The (010) surface plane of CdSe4TeZn4 (No. 44) (4.1 Å slab) was studied in r2SCAN meta-GGA, where its VBM depth below vacuum equals 5.22 eV.

An ultrathin sheet of ordered Hf0.25Zr0.75Se2 (No. 166) (2-layer) was studied in rVV10, where its VBM depth below vacuum equals 5.71 eV.

Within PBEsol+D3(BJ), a sheet of Sb6S3Se2Te4 (Cm) (1 layer) (remark: doubtful) is found to have a VBM depth below vacuum of 4.91 eV.

An ultrathin sheet of HgSe2Te (No. 12) (number of layers: 1) was studied in TPSS, where its VBM depth below vacuum equals 5.42 eV.

The (11-20) surface plane of F6LiRbRh (No. 149) (5.3 Å slab) was studied in HSE06 hybrid DFT, where its VBM depth below vacuum equals 8.14 eV.

Within DFT (PBEsol), the (110) surface plane of F2Ra (No. 225) (6.7 Å slab) is found to have a VBM depth below vacuum of 6.06 eV.

Within DFT (PBEsol), the (010) surface plane of ordered PbSe0.6Te0.4 (No. 71) (12.5 Å slab) is found to have a VBM depth below vacuum of 4.43 eV.

Within vdW-DF-cx, an ultrathin sheet of Cl2O2Pb2Zn (No. 12) (2-layer) is found to have a VBM depth below vacuum of 5.56 eV.

An ultrathin sheet of P (No. 164) (2-layer) was studied in HSE06+D3(BJ), where its VBM depth below vacuum equals 6.10 eV.

The (010) surface plane of O2SnZn (No. 6) (11.9 Å slab) was studied in vdW-DF2, where its VBM depth below vacuum equals 4.76 eV.

Within r2SCAN meta-GGA, an ultrathin sheet of Ga2In2SSe3 (No. 6) (number of layers: 1) (remark: doubtful) is found to have a VBM depth below vacuum of 6.27 eV.

A sheet of ScBr3 (R-3) (3 layers) was studied in r2SCAN+D3(BJ), where its VBM depth below vacuum equals 7.58 eV.

The (010) surface plane of AlGa3InP5 (No. 8) (7.8 Å slab) was studied in r2SCAN meta-GGA, where its VBM depth below vacuum equals 5.67 eV.

As measured, AlSb (F-43m) has an ionisation energy of 5.2 eV. Within r2SCAN meta-GGA, the (100) surface plane of AlSb (No. 136) (11.2 Å slab) is found to have a VBM depth below vacuum of 5.22 eV.

The (11-20) surface plane of ordered ScP0.5As0.5 (No. 194) (7.5 Å slab) was studied in HSE06 hybrid DFT (remark: doubtful: this k-mesh is coarse for a metal), where its VBM depth below vacuum equals 4.50 eV.

Within r2SCAN+D3(BJ), the (100) surface plane of Al2Ga2InP5 (No. 119) (3.9 Å slab) is found to have a VBM depth below vacuum of 5.67 eV.